First-principles data

Compound; Space group; Theory; Result
SnMo5O8; P21/c; r2SCAN+U; "principal EFG component V_zz at the Sn site -21.5 ×10²¹ V/m²; quadrupole asymmetry parameter for tin 0.23"
Li2Ni3(P2O7)2; #14; r2SCAN+U; "density of states effective mass for electrons 31 m₀; effective density of states in the conduction band at 300 K 4.3e+21 cm⁻³; CB1–CB2 separation within the CBM spin channel 0.00 eV; m_h* 20 m₀; hole density-of-states effective mass 14 m₀; 300 K effective density of valence-band states N_V 1.3e+21 cm⁻³"
Sr2Ir4InSn3; P-4m2; r²SCAN; volume 22 Å³/atom
La5B4N9; #57; r²SCAN; "average volume of lanthanum atoms by Bader partitioning 18.9 Å^3; average volume of boron atoms by Bader partitioning 2.1 Å^3; average volume of nitrogen atoms by Bader partitioning 15.1 Å^3"
WCoP; #189; r²SCAN; calculated E_g^SOC 0.00 eV
C14H10CdN6S2; P-1; r2SCAN+rVV10; "hull distance 279 meV per atom; crystal binding energy relative to isolated atoms 5.01 eV atom⁻¹; D_calc 1.93 g/cc"
Zn2PAt; I-42d; r2SCAN shifted to the HSE06 gap + SOC; "calculated onset energy in excess of the band gap E_g 0.10 eV; photon energy hν at the 10 per micron onset of direct absorption 3.07 eV; 589 nm absorption coefficient due to k-conserving transitions 2.7 per μm; η_max of an ideal 0.5 μm thick solar cell (direct transitions only) 24.0 %"
Sr2Ru2Ga3; C2/m; r²SCAN; density of states at the Fermi energy 0.57 per eV per atom